DFT results

Gd6WO12 [#148] | Boltzmann equation in r2SCAN | ratio of coherence conductivity κc to total lattice thermal conductivity κL at 300 K (BTE with the r2SCAN functional) 10.94 % | ⟨Γ/ω⟩ (phonon BTE, r2SCAN, 300 K) 2.56 %
MgCdZn2O4 [#121] | Boltzmann equation in r2SCAN | ratio of coherence conductivity κc to total lattice thermal conductivity κL at 300 K (BTE with the r2SCAN functional) 1.00 % | lattice thermal conductivity anisotropy ratio κ_max/κ_min at 300 K (BTE, r2SCAN) 1.30 | lattice contribution to the thermal conductivity along the least conducting axis at 300 K, calculated by solving the BTE with the r²SCAN functional 11.81 W/m-K | ⟨Γ/ω⟩ (phonon BTE, r2SCAN, 300 K) 1.10 % | orientationally averaged κ_lat at 300 K from r2SCAN 14.2 W/m-K
CdSbP [C2] | Boltzmann equation in r2SCAN+rVV10 | ratio of coherence conductivity κc to total lattice thermal conductivity κL at 300 K (BTE with the r2SCAN functional) 2.21 % | lattice thermal conductivity anisotropy ratio κ_max/κ_min at 300 K (BTE, r2SCAN) 1.53 | lattice contribution to the thermal conductivity along the least conducting axis at 300 K, calculated by solving the BTE with the r²SCAN functional 2.16 W/m-K | ⟨Γ/ω⟩ (phonon BTE, r2SCAN, 300 K) 2.09 % | orientation-averaged phonon thermal conductivity at 300 K from r²SCAN Boltzmann transport calculations 2.57 W/m-K
Sr3W2O9 [#15] | Boltzmann equation in r2SCAN | ratio of coherence conductivity κc to total lattice thermal conductivity κL at 300 K (BTE with the r2SCAN functional) 38.93 % | κph anisotropy (most conductive over least conductive direction) at T = 300 K in r2SCAN 1.87 | lowest directional κL at 300 K (r2SCAN) 1.09 W/m-K | average frequency-normalised phonon broadening at 300 K at the r2SCAN level 4.3 % | orientation-averaged phonon thermal conductivity at 300 K from r²SCAN Boltzmann transport calculations 1.65 W/m-K
Mg4ZnTe5 [R3m] | Boltzmann equation in r2SCAN+rVV10 | ratio of coherence conductivity κc to total lattice thermal conductivity κL at 300 K (BTE with the r2SCAN functional) 1.23 % | lattice thermal conductivity anisotropy ratio κ_max/κ_min at 300 K (BTE, r2SCAN) 1.19 | lattice contribution to the thermal conductivity along the least conducting axis at 300 K, calculated by solving the BTE with the r²SCAN functional 7.61 W/m-K | ⟨Γ/ω⟩ (phonon BTE, r2SCAN, 300 K) 0.97 % | direction-averaged lattice thermal conductivity κL at 300 K from dispersion-corrected r2SCAN 8.6 W/m-K
LiN [Immm] | Boltzmann equation in r2SCAN | ratio of coherence conductivity κc to total lattice thermal conductivity κL at 300 K (BTE with the r2SCAN functional) 4.00 % | ⟨Γ/ω⟩ (phonon BTE, r2SCAN, 300 K) 2.30 %
InAlO3 [#194] | Boltzmann equation in r2SCAN | ratio of coherence conductivity κc to total lattice thermal conductivity κL at 300 K (BTE with the r2SCAN functional) 0.96 % | lattice thermal conductivity anisotropy ratio κ_max/κ_min at 300 K (BTE, r2SCAN) 1.15 | lowest directional κL at 300 K (r2SCAN) 26.21 W/m-K | ⟨Γ/ω⟩ (phonon BTE, r2SCAN, 300 K) 1.04 % | orientation-averaged phonon thermal conductivity at 300 K from r²SCAN Boltzmann transport calculations 28.83 W/m-K
10H-SiC [#156] | Boltzmann equation in r2SCAN | ratio of coherence conductivity κc to total lattice thermal conductivity κL at 300 K (BTE with the r2SCAN functional) 0.66 % | lattice thermal conductivity anisotropy ratio κ_max/κ_min at 300 K (BTE, r2SCAN) 1.46 | lattice contribution to the thermal conductivity along the least conducting axis at 300 K, calculated by solving the BTE with the r²SCAN functional 264.60 W/m-K | average frequency-normalised phonon broadening at 300 K at the r2SCAN level 0.1 % | orientationally averaged κ_lat at 300 K from r2SCAN 345.53 W/m-K [experimental value: SiC (α, P63mc): thermal conductivity = 500 W/(m K) (298 K)]
wurtzite-derived Zn2PN3 | Boltzmann equation in r2SCAN | ratio of coherence conductivity κc to total lattice thermal conductivity κL at 300 K (BTE with the r2SCAN functional) 0.64 % | lattice thermal conductivity anisotropy ratio κ_max/κ_min at 300 K (BTE, r2SCAN) 1.25 | lowest directional κL at 300 K (r2SCAN) 26.88 W/m-K | ⟨Γ/ω⟩ (phonon BTE, r2SCAN, 300 K) 1.06 % | orientation-averaged phonon thermal conductivity at 300 K from r²SCAN Boltzmann transport calculations 30.07 W/m-K
Hg2SiSe4 [#121] | Boltzmann equation in r2SCAN | ratio of coherence conductivity κc to total lattice thermal conductivity κL at 300 K (BTE with the r2SCAN functional) 13.14 % | lattice thermal conductivity anisotropy ratio κ_max/κ_min at 300 K (BTE, r2SCAN) 1.08 | lattice contribution to the thermal conductivity along the least conducting axis at 300 K, calculated by solving the BTE with the r²SCAN functional 0.63 W/m-K | ⟨Γ/ω⟩ (phonon BTE, r2SCAN, 300 K) 5.72 % | orientationally averaged κ_lat at 300 K from r2SCAN 0.65 W/m-K
Ba2ZnSb2 [Ibam] | Boltzmann equation in r2SCAN | ratio of coherence conductivity κc to total lattice thermal conductivity κL at 300 K (BTE with the r2SCAN functional) 6.75 % | lattice thermal conductivity anisotropy ratio κ_max/κ_min at 300 K (BTE, r2SCAN) 1.41 | lowest directional κL at 300 K (r2SCAN) 1.20 W/m-K | ⟨Γ/ω⟩ (phonon BTE, r2SCAN, 300 K) 1.88 % | orientation-averaged phonon thermal conductivity at 300 K from r²SCAN Boltzmann transport calculations 1.45 W/m-K
wurtz-stannite Cu2ZnSiS4 | Boltzmann equation in r2SCAN | ratio of coherence conductivity κc to total lattice thermal conductivity κL at 300 K (BTE with the r2SCAN functional) 2.00 % | lattice thermal conductivity anisotropy ratio κ_max/κ_min at 300 K (BTE, r2SCAN) 1.30 | lattice contribution to the thermal conductivity along the least conducting axis at 300 K, calculated by solving the BTE with the r²SCAN functional 6.57 W/m-K | ⟨Γ/ω⟩ (phonon BTE, r2SCAN, 300 K) 2.30 % | orientationally averaged κ_lat at 300 K from r2SCAN 7.66 W/m-K